Simulation summary

At the the study of a defect in HSE06 (with r2SCAN+rVV10's lattice and size correction) level, a substitutional Br impurity at the Te site (Br_{Te}) in Bi2Mg4Al8Te13 in I-4, #82 shows a HSE06 depth of the Br donor level below the CBM of 0.76 eV, a defect acceptor ionization energy EA − EV calculated with HSE06 of 1.78 eV and a deepest defect level from the nearest band edge (HSE06) of 0.76 eV.